Calculated properties

r2SCAN+rVV10 gives rhombohedral Mg-Rh-Zn compound MgRh$_4$Zn$_3$ in No. 166 an average DOS within approximately ±0.2 eV of the Fermi level of 0.572 states/eV per atom.
PBEsol gives trigonal MgCd$_2$SSe$_2$ in No. 156 a c$_{33}$ of 118.8 GPa, a c$_{44}$ of 38.07 GPa, a Poisson's ratio (Hill) of 0.283, a polycrystalline P-wave velocity of 4.562 km/s, a v$_t$ (polycrystal) of 2.511 km/s and a Debye characteristic temperature from elastic data of 303.3 K.
HSE06 predicts that the (100) surface of Cs2CaClI3 in Immm (10.7 Å film) has a computed lowest direct bandgap of 4.838 eV.
LDA gives trigonal Ti-Ni-Cu compound Ti$_2$Ni$_3$Cu(11-20) in No. 164 (8.3 Å thick film) an average DOS within approximately ±0.2 eV of the Fermi level of 0.903 states/eV per atom.
TM predicts that the (100) surface of FeIr2Rh in I4/mmm (5.7 Å film) has a vacuum work function of 5.09 eV.
r2SCAN+D3(BJ) gives a 2D form of rhombohedral chromium sulfide CrS$_2$ in No. 160 (layer count 3) (remark: doubtful) an electron affinity (EA) of 5.16 eV.
rVV10 gives a neutral missing gallium atom (VGa) (site 1 of 7) in triclinic InGa$_7$Te$_2$Se$_6$ in No. 1 (32-atom host supercell) an average nearest-neighbor outward relaxation at the defect site of 0.094 Å and a maximum host-atom displacement Δr$_{max}$ of 0.905 Å.
PBEsol predicts that K4CdP2 in R-3m has a formation energy of -0.33 eV per atom.
r2SCAN-L gives monoclinic yttrium nickel fluoride YNiF$_5$ in No. 15 (remark: not the ground state) a net magnetic moment μ of 0.29 Bohr magnetons per atom.
r2SCANh gives a neutral missing sulfur atom (VS) (site 1 of 7) in triclinic lead bismuth sulfide Pb$_3$Bi$_2$S$_6$ in No. 2 (44-atom host supercell) a computed largest gap near E$_F$ of 0.782 eV and a computed gap between the highest occupied and lowest unoccupied levels of 0.342 eV.
HSE12 predicts that monoclinic barium silver indium phosphide BaAgInP$_2$ in No. 12 has a CBM effective mass of 0.17 m₀.
r²SCAN gives a neutral Al interstitial in In2GaAlP4 in P3m1 (32-atom cell) a maximum host-atom displacement Δr$_{max}$ of 0.078 Å.
r2SCAN+D3(BJ) predicts that a neutral Ba vacancy (site 1 of 3) in Ba3MgTaNbO9 in P3m1 (30-atom cell) has a total spin moment per cell of 2 Bohr magnetons and a maximum local spin moment of 0.389 Bohr magnetons.
PBEsol gives monoclinic Mg-Al-Pt compound Mg$_7$AlPt$_4$ in No. 5 (intermediate pair configuration) an average DOS within approximately ±0.4 eV of the Fermi level of 0.336 states/eV per atom.
optB86b-vdW gives tetragonal V-Pd compound VPd(001) in No. 129 (11.9 Å thick film) (remark: doubtful) an average DOS within approximately ±0.2 eV of the Fermi level of 1.283 states/eV per atom.
vdW-DF3-opt2 gives cubic lithium scandium iridium antimonide LiScIrSb in No. 216 (remark: doubtful: it includes the strain energy of another functional's geometry) a formation energy of -0.79 eV per atom.